{"formula": "α-cristobalite SiO₂(101) slab with 4.9 single Si–OH groups per square nanometer of surface", "case": "reaction In-O-H* + Ti(OMe)4 → In-O-Ti(OMe)3* + MeOH (next cycle's ligand exchange; following O-H* + InMe3 → O-InMe2* + CH4 and then O-InMe2* + H2O → O-InMe(OH)* + CH4 and then O-InMe(OH)* + H2O → O-In(OH)2* + CH4; the grafted In is bonded to one O and one OH of the surface), lateral cell size 1.63 nm²", "xc": "r²SCAN+rVV10", "remark": "the starting surface has a lower form", "TS bond length of the new H-O bond [angstrom]": 1.18, "TS bond length of the new Ti-O bond [angstrom]": 1.97, "TS bond length of the scissile O-H bond [angstrom]": 1.25, "TS bond length of the scissile Ti-O bond [angstrom]": 2.04, "TS imaginary frequency (lower bound) [cm^-1]": 1033}